formula & symmetry & expt. & method & remark & result \\
\hline
cubic Li$_2$ZnH$_4$ & Fd$\bar{3}$m, No. 227 & - & DFT-r2SCAN & - & total magnetic moment per atom 0.00 μ_B/atom \\
cubic Rb$_3$K$_3$Fe$_2$F$_{12}$ & Ia$\bar{3}$d, No. 230 & - & r2SCAN+U & the magnetic order is undecided & maximum atomic magnetic moment μ$_{max}$ 4.11 Bohr magnetons; μ_0M_s 0.30 T \\
monoclinic ReCoAc$_{2}$O$_{6}$ & P2$_{1}$/c & - & DFT-r2SCAN & - & maximum atomic magnetic moment μ$_{max}$ 2.51 Bohr magnetons; μ_0M_s 0.00 T; ferromagnetic stabilization energy relative to the lowest competing magnetic order -52 meV per magnetic atom \\
rhombohedral La$_2$AsTe & R$\bar{3}$m, No. 166 & - & DFT-r2SCAN & - & cell volume per atom 31.9 A^3/atom \\
cubic Co$_2$GeO$_4$ & Fd$\bar{3}$m, No. 227 & ordered moment 3.2 μB (cubic, for Co, 4.2 K) & r2SCAN+U+rVV10 & - & maximum atomic magnetic moment μ$_{max}$ 2.61 Bohr magnetons; μ_0M_s 0.00 T; ferromagnetic stabilization energy relative to the lowest competing magnetic order -1 meV per magnetic atom \\
triclinic silver manganese fluoride (AgMnF₄) & P-1 & - & r2SCAN+rVV10 & - & cell volume per atom 12.4 A^3/atom \\
orthorhombic LiNiF$_3$ & Pnma, No. 62 & - & DFT (LDA) & - & cell volume per atom 9.3 A^3/atom \\
layered perovskite Sr$_2$Nb$_2$O$_7$ & Cmc2$_1$, No. 36 & - & DFT-r2SCAN & - & formation energy -3.20 eV per atom \\
orthorhombic Ba$_2$La$_2$Cu$_2$HgSiO$_{10}$ & Fmm2, No. 42 & - & a study of an altermagnet's splitting in HSE06 (with r2SCAN's k-mesh correction) & from a coarse k-mesh & HSE06 mean altermagnetic band splitting 0.188 eV \\
RbCdBr3 & P63/mmc & RbCdBr3 (NH4CdCl3 type, Pnma): density 4.68 g/cm³ & r2SCAN+rVV10 & - & mass density 4.47 g cm⁻³; energy above the convex hull of competing phases 32 meV atom⁻¹; cohesive energy E$_c$ 2.75 eV per atom \\
monoclinic InTa$_9$O$_{24}$ & C2/c, No. 15 & - & DFT-r2SCAN & - & total magnetic moment per atom 0.00 μ_B/atom \\
tetragonal Cs$_2$SrCl$_4$ & I4/mmm, No. 139 & - & HSEsol & - & total magnetic moment per atom 0.00 μ_B/atom \\